CSi5 [No. 12] by PBE → mean interatomic distance between carbon and its 4 nearest neighbouring atoms 2.018 Å
Sn2Si6Ge3C5 [Imm2] by PBE → mean interatomic distance between carbon and its 4 nearest neighbouring atoms 2.067 Å
Sn3CSi8 [C222] by PBEsol → mean interatomic distance between carbon and its 4 nearest neighbouring atoms 1.969 Å
Si2CSn [No. 8] by r²SCAN → mean interatomic distance between carbon and its 4 nearest neighbouring atoms 2.115 Å
SnC2Si9 [No. 8] by r²SCAN → mean interatomic distance between carbon and its 4 nearest neighbouring atoms 1.882 Å